Computed values

Crystal & Case & Functional & Remark & Result \\
\hline
a-SiO2 with a surface OH coverage of 4.1 per nm² & reaction Mo(CO)6 → Mo(CO)5* + CO at a full inhibitor layer of butylphosphonic acid (bound by BuPO3H2 + OH* → PC4H10O3* + H2O; 3.4 per nm²), less one molecule per cell,, 1.45 nm² of surface per supercell & r²SCAN+rVV10 & not checked against measurements; one patch of a glass that a learned potential made; the slab has a lower form & reaction energy (from the separated reactants to the adsorbed products) 0.94 eV; reaction energy (from the separated reactants to the separated products) 1.09 eV \\
SiF* + H* → HF* + Si* on an Si-terminated Mo5Si3(110) slab & - & rev-vdW-DF2 & not checked against measurements & reaction energy (each species adsorbed separately) 1.98 eV \\
MoBr2* + H* → MoBr* + HBr* step on the (321) surface of Mo & - & RPBE//rev-vdW-DF2 & this method puts whole depositions too far uphill & reaction energy (each species adsorbed separately) 2.35 eV \\
amorphous Si2N2O & reaction Si-O + HF → Si-F + H-O of one molecule with one Si-O bond, at one 1.61 Å bond picked as typical, with the attacked Si bonded to 3 O and 1 N, and the leaving O to 2 Si at an angle of 122° to the bond & r²SCAN+rVV10 & this method missed its lab check on reaction energies; a learned potential made the glass; the attacked bond doesn't fully break & reaction energy (from the free gas and the empty glass, negative if favourable) 0.83 eV \\
the reaction Co(cyclo[CCHCHCHCH])* → Co* + cyclo[CCHCHCHCH]* on Co/Si-terminated CoSi(100) & - & RPBE//rev-vdW-DF2 & this method puts whole depositions too far uphill & reaction energy (each species adsorbed separately) 1.28 eV \\
amorphous Al2O3 with 7.2 OH per nm² & reaction Ru(tmm)(CO)3 → Ru(tmm)(CO)2* + CO (Ru(tmm)(CO)3 = tricarbonyl(trimethylenemethane)ruthenium) at a full inhibitor layer of (dimethylamino)trimethylsilane (bound by SiMe3(NMe2) + H* → SiC3H9* + C2H7N; 2.7 per nm²), 1.11 nm² cell & r²SCAN+rVV10 & not checked against measurements; one patch of a glass that a learned potential made; the slab has a lower form & reaction energy (from the separated reactants to the separated products) 2.10 eV \\
F-covered Si(111) with one adatom bound to each topmost Si & etch step (*Si)SiF3 + H2O(g) → *SiH + SiF3(OH)(g) (H2O breaking the last Si-Si back bond; once the site has reacted with 2 F2), simulation box with 1.15 nm² in-plane area & rev-vdW-DF2//r²SCAN+rVV10 & not checked against measurements; an adsorbed atom starts beneath the surface; may include the relief of strain in an etched pit; other bonds change too & reaction energy (from the separated reactants to the separated products) -1.46 eV; reaction energy (from the separated reactants to the adsorbed products, before desorption) -1.84 eV; desorption energy of the gaseous product 0.38 eV \\
SiF2(ads) → SiF(ads) + F(ads) on Si-terminated RhSi(011) (MnP type, axes b < a < c) & - & r²SCAN+rVV10//rev-vdW-DF2 & not checked against measurements & reaction energy (each species adsorbed separately) 0.19 eV \\